Calculated properties

We ran the Bethe-Salpeter equation for an X-ray absorption spectrum (on r²SCAN's bands) on SiPF$_{7}$ [R3m] and found that its BSE absorption cross-section at the first P K-edge peak is 1.28 Mb.
We ran the Bethe-Salpeter equation for an X-ray absorption spectrum (on r²SCAN's bands) on PF$_{3}$ [Cmc2$_{1}$] and found that its BSE absorption cross-section at the first P K-edge peak is 1.25 Mb.